Within r2SCAN+rVV10, rutile TiO2–SiO2 with (101) superlattice ordering (2 and 2 cation planes in turn, stress-free, space group P21/c, the ideal rutile cell's axes) (remark: this method missed its lab check; undoped rutile TiO2 comes out much too soft) is found to have a frequency of the a-polarised soft phonon of 158 cm^-1, a b-axis soft-mode frequency of 178 cm^-1, a soft-mode frequency along the c axis of 286 cm^-1, a relative contribution of the soft mode to the lattice dielectric constant along a of 0.17, a proportion of the ionic dielectric response along b arising from the soft phonon of 0.15 and a soft-mode dielectric strength normalised to the sum over all polar phonons (E ∥ c) of 0.12.

Within PBEsol, perovskite-phase BaTiO3 with Y occupying 1 of the Ti sites and F occupying 1 of the O sites in 8 formula units (lowest arrangement found, stress-free, space group P1, pseudocubic axes a ≤ b ≤ c) (remark: the same calculation in r2SCAN+rVV10 missed its lab check; the cell is polar, so this may be a frozen ferroelectric's response) is found to have a frequency of the a-polarised soft phonon of 143 cm^-1, a b-axis soft-mode frequency of 146 cm^-1, a soft-mode frequency along the c axis of 138 cm^-1, a relative contribution of the soft mode to the lattice dielectric constant along a of 0.24, a proportion of the ionic dielectric response along b arising from the soft phonon of 0.27 and a soft-mode dielectric strength normalised to the sum over all polar phonons (E ∥ c) of 0.21.

rutile TiO2 with 2 Ti replaced by Al and 1 oxygen vacancy in a supercell of 8 formula units (lowest arrangement found, (100) film at 0% biaxial strain, space group Cm, the ideal rutile cell's axes) was studied in r2SCAN+rVV10 (remark: this method missed its lab check; r2SCAN+rVV10 missed a lab check of how strain shifts anatase's soft mode; undoped rutile TiO2 comes out much too soft), where its frequency of the a-polarised soft phonon equals 275 cm^-1, its b-axis soft-mode frequency equals 275 cm^-1, its soft-mode frequency along the c axis equals 131 cm^-1, its relative contribution of the soft mode to the lattice dielectric constant along a equals 0.15, its proportion of the ionic dielectric response along b arising from the soft phonon equals 0.15 and its soft-mode dielectric strength normalised to the sum over all polar phonons (E ∥ c) equals 0.22.

Within PBEsol, rock-salt-structured MgO with Mg-site Be substitution (2 in 16 f.u.) (one quasi-random cell, (001) film at +2% biaxial strain, space group P1, pseudocubic axes a ≤ b) (remark: the same calculation in r2SCAN+rVV10 missed its lab check; r2SCAN+rVV10 missed a lab check of how strain shifts anatase's soft mode) is found to have a frequency of the a-polarised soft phonon of 375 cm^-1, a b-axis soft-mode frequency of 375 cm^-1, a soft-mode frequency along the c axis of 449 cm^-1, a relative contribution of the soft mode to the lattice dielectric constant along a of 0.19, a proportion of the ionic dielectric response along b arising from the soft phonon of 0.10 and a soft-mode dielectric strength normalised to the sum over all polar phonons (E ∥ c) of 0.11.